DFT results

Iron incorporated on the titanium sublattice in Zr3TiN [R-3m, #166] (1/7 substitution) was studied in DFT (r2SCAN), where its spin polarization near the Fermi level equals -7.06 % and its maximum spin magnetic moment on a single atom equals 3.065 μB.
Within DFT (r2SCAN), YPt2Ni3 [P6/mmm] (remark: doubtful) is found to have a spin polarization near the Fermi level of -42.59 % and a maximum spin magnetic moment on a single atom of 0.631 μB.
Within DFT-PBEsol, neutral gallium on the europium site in EuGa4 [I4/mmm, #139] (25 atoms per supercell) is found to have a spin polarization near the Fermi level of 68.68 %, a total magnetization of the cell of 27.37 μB and a maximum spin magnetic moment on a single atom of 6.801 μB.
Silver incorporated on the nickel sublattice (next to 3 Al and 9 Ni) in Ni2CuAl [R-3m, #166] (25% Ag-doped) was studied in DFT (r2SCAN), where its spin polarization near the Fermi level equals -41.55 %, its total magnetization of the cell equals 1.381 μB and its maximum spin magnetic moment on a single atom equals 0.815 μB.
a (100)-oriented Co2PdNi surface [I-4m2, #119] (film thickness 3.6 Å) was studied in DFT (r2SCAN) (remark: doubtful), where its spin polarization near the Fermi level equals -64.50 %.
A (100)-oriented slab of Y4Ru3Ni (≈7-Å-thick layer, film plane {110} in the underlying cubic frame, outermost Ni exchanged for Co) was studied in DFT (r2SCAN), where its spin polarization near the Fermi level equals -14.28 % and its maximum spin magnetic moment on a single atom equals 1.686 μB.
a (111)-oriented L12 Fe3Ni surface (film thickness 8.0 Å) was studied in DFT-PBEsol, where its spin polarization near the Fermi level equals -37.58 % and its maximum spin magnetic moment on a single atom equals 2.637 μB.
MnPt4Fe5 [P4/m] was studied in DFT-PBEsol, where its spin polarization near the Fermi level equals -33.29 % and its maximum spin magnetic moment on a single atom equals 3.321 μB.